We ran DFT-HSE06 on Os2B3 [P63/mmc] (remark: doubtful: it includes the strain energy of another functional's geometry) and found that its ΔEf is -0.3 eV per atom.

When a (100)-oriented tetragonal AgPd2Ti2 surface [P4/mbm, No. 127] (film 14.8 angstroms in thickness) is calculated with MACE-MPA-0 (machine-learned potential), the surface energy σ is 1.7 J m-2.